Simulation summary

Sn₄S₅Se₃ (Cm), -2% biaxial strain in the (001) plane by PET-MAD-S 1.6 (machine-learned potential) → E_strain 6.411 meV/atom, average in-plane normal stress (+ tensile, − compressive) -2.166 GPa
Sc₇YN₈ (C2/m) by DFT (PBE) → density 4.495 g/cm^3, mean NN distance 2.239 angstrom, lattice parameter a 10.70 angstrom, b lattice parameter 3.228 angstrom, lattice constant c 11.20 angstrom, β angle of the conventional unit cell 100.0 °
La₂ScAlO₆ (Fm3̄m) by MACE-MPA-0 (machine-learned potential) → G_VRH 90.93 GPa, isotropic Young's modulus in the Voigt–Reuss–Hill (VRH) scheme 233.2 GPa, C11 327.4 GPa, C12 104.3 GPa, C44 79.29 GPa, VRH Poisson's ratio 0.282
MgZn3O4 (P3m1), +2.4% biaxial strain in the (11-20) plane by DFT (PBEsol) → lattice parameter a 3.286 angstrom, lattice constant c 10.60 angstrom, density 4.888 g/cm^3, mean NN distance 1.984 angstrom, minimum first-shell coordination distance d_min of Mg 1.972 angstrom, longest Mg bond length in the first coordination shell 2.009 angstrom
Ni₅Au₃ (I4/mmm), -3% biaxial strain in the (110) plane, other dimensions held by DFT (PBE) → density of states within about 0.2 eV of the Fermi energy 1.419 states/eV per atom, spin polarization around the Fermi energy -70.03 %, largest atomic spin magnetic moment 0.526 μ_B, E_strain 31.09 meV/atom, average in-plane normal stress (+ tensile, − compressive) -13.15 GPa
La₃ReO₈ (Cmcm), +2.25% shear strain between [010] and [100] by DFT (PBEsol) → mean NN distance 2.073 angstrom, minimum first-shell coordination distance d_min of Re 1.840 angstrom, longest Re bond length in the first coordination shell 1.951 angstrom
Al₂NP (P6̄m2) by B3PW91 → computed bandgap 1.74 eV
orthorhombic OsB2 (Pmmn) by DFT (PBE) (remark: doubtful: it includes the strain energy of another functional's geometry) → enthalpy of formation -0.21 eV per atom
MgCdZn₆O₈ (Cm), +0.5% biaxial strain in the (001) plane by DFT (PBEsol) → cell volume per atom 12.3 Å3/atom
Cd5HgS3Te3 (P3m1) by DFT-LDA → enthalpy of formation -0.39 eV per atom
rubidium telluride (Rb₂Te) (Fm3̄m), on the lattice of K2Te by PBE0@PBE → computed bandgap 3.57 eV [observed: unstrained Rb2Te (phase not stated): band gap 3.3 eV]
SnS2, sheet, +3% biaxial strain in its plane by DFT (PBEsol) → computed bandgap 1.54 eV